PBEsol ΔSCF on r²SCAN+rVV10 geometries predicts that an F atom (bonded to C of the surface; accepting an H bond from O) of reacted XeF2 (split into Xe (with no bond to the surface), F (on Si) and CH3F (with CH3 from the slab, with no bond to the surface)) on low-cristobalite SiO2 (101) facet carrying trimethylsilyloxy groups at 2.4/nm² and OH at 2.4/nm² (coverage 0.61 per nm²) (remark: not checked against measurements; one of several forms of this termination; other products may be lower) has a F 1s core-electron binding energy shift (ΔCEBE) relative to F bound to Xe in an isolated XeF2 molecule of 0.21 eV.
ωB97X-D3(BJ) predicts that gaseous ZnMe(OiPr)⁺ (doublet, cation of: isopropoxo(methyl)zinc) has a q_Hirshfeld(Zn) of 0.66 e, a Hirshfeld fragment charge of the CH3 ligand of -0.06 e, a Hirshfeld (stockholder) charge of the isopropoxy moiety of 0.41 e, a Hirshfeld spin population ρ_spin(Zn) of 0.03, a Hirshfeld spin population on CH₃ of 0.00 and a Hirshfeld spin on the isopropoxo ligand of 0.98.
B3LYP-D4/C-PCM predicts that the first transition state in the aqueous cleavage of the Si-Si bond of Si(SiH3)2(OH)-SiH3 (a cluster model of silicon) by F⁻ (4 further explicit waters, etchant at 1 mol/L, associative path; at this point: Si-F forms) has an internuclear distance of the scissile Si–Si bond to the leaving group of 2.342 Å, a magnitude of the unstable-mode frequency of 66 cm-1, a r(Si–F, forming) of 2.298 Å and a ∠(incoming group···central atom–leaving group) of 76 °.
harmonic transition-state theory on r²SCAN+rVV10//rev-vdW-DF2 predicts that the reaction Al(CH3CH(CH2)CH3)2(Cp)* → Al(CH3CH(CH2)CH3)2* + (Cp)* on Al-terminated RuAl(100) (remark: the same calculation in rev-vdW-DF2 missed its lab check on barriers; no saddle, and the path may rise further) has a log10(kf/s⁻¹) at 200 °C of 10.5, a log10(kf/s⁻¹) at 300 °C of 10.8, a log10(kf/s⁻¹) at 400 °C of 11.0, a log10 of the reverse rate constant in s⁻¹ at 300 °C, per site at unit coverages of 9.6 and a log10 of the reactive uptake coefficient per gas-surface collision at T = 300 °C of 0.0.
HSE06 gives an interstitial magnesium atom (Mg(i)) in bixbyite indium oxide [Ia-3, no. 206] (in the lowest form on its migration path) (remark: not checked against measurements) a lowest diagonal component of the elastic dipole tensor in its principal axes, for charge state +2 and a Fermi level at the valence band edge (positive if it swells the crystal) of 6.2 eV, an intermediate principal component of the defect elastic dipole in charge state +2, Fermi energy at the valence-band maximum, positive for a defect that expands the host of 6.2 eV and a largest principal value of the elastic dipole tensor in charge state +2 with the Fermi level at the VBM (positive for lattice expansion) of 10.7 eV.
HSE06 gives a silicon substitutional on nitrogen (Si(N)) in aluminum nitride (charge +2, spin 3/2, about C3v symmetry, nucleus: Al with 4 N at 1.85 to 1.94 Å and 1 Al at 2.61 Å, 4.6 Å from the atom with the most spin, mean of 3 alike) (remark: the sign means little, as η is near 1) a ²⁷Al CQ of -8.08 MHz and an asymmetry of the EFG tensor of 0.93.
r²SCAN on r²SCAN+rVV10 geometries gives one H2O molecule in silicon (amorphous, hydrogenated, 10 at.% H, cell formula H12Si108) (at one cell's lowest site, centred 2.81 Å from the nearest atom of the undisturbed glass, closest contact H to Si 2.52 Å) (remark: not checked against measurements; a learned potential made the glass; for the intact gas, which may also react with the glass) a binding energy of the dissolved species in the host (free gas as zero, negative if bound) of 0.02 eV.
PBE0-D3(BJ) gives the gas-phase reaction Ir(Me-amd)3 + H2O → Ir(OH)(Me-amd)2 + HMe-amd (Me-amd: N,N'-dimethylacetamidinato) (remark: not checked against measurements) a heat of reaction at 298 K (ΔH, negative if exothermic) of 116.8 kJ mol⁻¹ and an entropy of reaction at 298 K and 1 bar of 8 J/(mol K).
DD-r²SCAN predicts that an antimony substitutional on titanium (Sb(Ti)) in anatase titanium dioxide [I4_1/amd, no. 141] (in its lowest form at each charge) (remark: not checked against measurements) has a lowest diagonal component of the elastic dipole tensor in its principal axes, for charge state +1 and a Fermi level at the valence band edge (positive if it swells the crystal) of 6.2 eV, an intermediate principal component of the defect elastic dipole in charge state +1, Fermi energy at the valence-band maximum, positive for a defect that expands the host of 6.2 eV and a largest principal value of the elastic dipole tensor in charge state +1 with the Fermi level at the VBM (positive for lattice expansion) of 7.1 eV.
r2SCAN predicts that interfacial Zn in the Cu(111)/Si3N4(0001) coincidence interface (beta polymorph of Si3N4) (substituting on the most open Cu site, one solute atom per 0.50 nm², matched at 9:1 surface cells, rotated by 0°, Si3N4 strained by -0.3% and -0.3%) (remark: not checked against measurements; an idealized interface, with no sites tried inside the Si3N4) has a segregation energy relative to a substitutional site in bulk Cu (negative = favorable segregation) of -0.11 eV.
harmonic transition-state theory on optB88-vdW//rev-vdW-DF2 gives the reaction MoO2Cl2* + H* → MoO2Cl* + HCl* on Si-terminated Mo5Si3(110) (remark: the same calculation in rev-vdW-DF2 missed its lab check on barriers) a log10 k_fwd (s⁻¹ per site, unit coverages) at 200 °C of -1.1, a log10 k_fwd (s⁻¹ per site, unit coverages) at 300 °C of 1.8, a log10 k_fwd (s⁻¹ per site, unit coverages) at 400 °C of 3.8 and a log10 of the reverse rate constant in s⁻¹ at 300 °C, per site at unit coverages of 9.0.
DD-r²SCAN predicts that a zirconium-site vacancy (V(Zr)) in m-zirconia (net spin 0 μB at charge -2 and 1 μB at charge -3, in a metastable form at charge -2) (remark: one charge is never the lowest (negative U); a lower electronic state was found; such values missed their lab check) has a Franck–Condon shift dFC in charge state -2, from the geometry of charge state -3 of 2.51 eV and a Franck–Condon shift dFC in charge state -3, from the geometry of charge state -2 of 4.35 eV.
HSE06 on r²SCAN geometries gives a Ga atom (bonded to 4 O; 3.00 Å from the defect) at an O vacancy holding two H (charge +2; as one H on metal and a hydroxyl; the missing O was bonded to 2 Ga and 2 Zn; nearest metals Ga at 1.8 Å, Zn at 2.6 Å, Zn at 2.9 Å, Ga at 3.0 Å and Zn at 3.1 Å) in amorphous Ga-Zn oxide (Ga:Zn = 1:1) (remark: such values missed their lab check; a learned potential made the glass) a ⁷¹Ga quadrupolar coupling constant C_Q of -26.5 MHz.
PBEsol (partly with r²SCAN force constants) + T-matrix and Boltzmann transport predicts that a germanium substitutional on silicon (Ge(Si)) in beta-silicon nitride (neutral, 1e20 defects/cm³, averaged over directions) (remark: the same calculation in r2SCAN missed its lab check; this method makes the pure crystal's conductivity far too high) has a lattice thermal conductivity κL at 300 K in the mass-only approximation for defect scattering of 103 W/mK and a lattice thermal conductivity at 300 K with defect scattering from force-constant changes only of 140 W/mK.
r2SCAN predicts that a Si dangling bond (Si₂Ge back-bonds) near the interface of HfO2/SiO2 with Si0.5Ge0.5(001) strained to the Si lattice (0.6 Å into the Si0.5Ge0.5 from interface 1, the upper (001) face of Si0.5Ge0.5 against SiO2) (remark: one site in one model; one charge is only metastable; the same calculation in HSE06 failed its lab check on Si and SiC) has an ε(+1/0) − E_VBM, Si0.5Ge0.5 of -0.36 eV.
LAK ΔSCF on r²SCAN geometries gives an In atom (with a share of the trapped electrons; neighbours O at 2.08, 2.16, 2.30 and 2.34 Å; nearest metal Ga at 3.25 Å; 1.74 Å from the defect) at an O vacancy (charge 0; the missing O was bonded to 4 In; nearest metals In at 1.7 Å, In at 2.3 Å, In at 2.6 Å, In at 2.7 Å and Ga at 3.4 Å) in In-Ga-Zn oxide (amorphous, 10:1:1 metal atomic ratio) (remark: not checked against measurements; a learned potential made the glass; it may ionize in a larger cell) an indium 3d core-level binding energy minus its mean value in the film without defects of -0.82 eV.
CCSD(T)//ωB97X-D3(BJ) gives the gas-phase dissociative ionization e⁻ + AlMe3(NH3) → AlMe3 + NH3⁺ + 2 e⁻ (remark: not checked against measurements) a thermochemical threshold at 0 K of 11.13 eV.
r²SCAN ΔSCF on r²SCAN+rVV10 geometries predicts that a C atom (in C8H25N4Sn; bonded to 3 H and N; one of 8 alike) of reacted Sn(NMe2)4 (turned into C8H25N4Sn (with H from the slab, on Hf and O)) on amorphous HfO2 surface at a coverage of 6.7 OH per nm² (coverage 0.84 per nm²) (remark: not checked against measurements; one small patch, and a learned potential made the glass; other products may be lower) has a C 1s binding energy shift with respect to C bound to 3 H and one N in gas-phase TDMASn of -0.58 eV, a C 1s BE shift (initial-state only, vs. C bound to 3 H and N in TDMASn gas) of 0.25 eV and a final-state (screening) part of the C 1s shift (relative to C bonded to 3 H and N in gaseous Sn(NMe2)4) of -0.83 eV.
ωB97X-D3(BJ) predicts that the gas-phase ligand exchange PtCl2(CO)2 + BH3 → PtHCl(CO)2 + BH2Cl has an activation entropy at 298 K and 1 bar relative to the separated reactants on the singlet surface of -147.8 J/(mol K) and a ΔZPE‡ (singlet, relative to separated reactants) of 11.3 kJ mol⁻¹.
r²SCAN+rVV10 predicts that a free-standing (101) film of 4 cation layers cut from polar orthorhombic (Pca21) Hf0.5Zr0.5O2 (polar axis c, Hf and Zr in alternate planes, bare) (remark: not checked against measurements; includes the effect of the field from its faces' net charge) has a surface excess energy per unit area relative to the parent crystal, averaged over both sides of 2.073 J/m2 and an excess energy over the monoclinic bulk crystal (space group P21/c) of 1229.3 meV per cation.
ωB97M-V//r²SCAN+rVV10 gives the reaction [C4H12NSi]* + Mo(cht)(CO)3 → [C4H12NSi]Mo(cht)(CO)2* + CO (Mo(cht)(CO)3 = tricarbonyl(cycloheptatriene)molybdenum) at a full inhibitor layer of bis(dimethylamino)dimethylsilane (bound by SiMe2(NMe2)2 + H* → SiC4H12N* + C2H7N; 1.8 per nm²) on a-Al2O3 with a surface OH coverage of 7.2 per nm² (1.11 nm² cell) (remark: not checked against measurements; a spectator ligand has slipped on or left its metal; an unconfirmed saddle; one patch of a glass that a learned potential made; the slab has a lower form) a saddle-point energy relative to the isolated reactants of 0.83 eV and a transition-state energy relative to the adsorbed state of 1.58 eV.
scalar-relativistic r²SCAN predicts that an isolated pair of neutral Ne and Ti atoms (lowest electronic state found, relative to the separate atoms) (remark: not checked against measurements) has an interaction energy ΔE_int at 0.4 Å of 984.3 eV, an interaction energy ΔE_int at 0.45 Å of 713.7 eV, an interaction energy ΔE_int at 0.5 Å of 515.8 eV and an interaction energy ΔE_int at 0.6 Å of 281.3 eV.
r2SCAN gives a ruthenium substitutional on gallium (Ru(Ga)) in CuAu-I ordered As2GaIn [P-4m2, no. 115] (an ordered alloy, in its lowest form at each charge) (remark: not checked against measurements) a charge-state +1 relaxation volume, Fermi level pinned to the valence band edge of -2.8 Å^3, a relaxation volume (charge state +1, electron reservoir at the CBM) of 12.6 Å^3, a biaxial strain coefficient of the formation energy ((001) plane, tensile strain positive) in charge state +1, Fermi energy at the valence-band maximum of -16 meV/% and a strain derivative of the defect formation energy, dE_f/dε, for uniaxial tensile stress along [100] (tetragonal cell axes), q = +1, EF at the VBM of -8 meV/%.
PBE0-D3(BJ)//ωB97X-D3(BJ) gives the homogeneous gas reaction MoOF4 + SiH2Cl2 → Mo(SiH2ClO)ClF4 (addition route) (remark: not checked against measurements) an activation enthalpy at 298 K relative to the separated reactants on the singlet surface of 106.1 kJ mol⁻¹.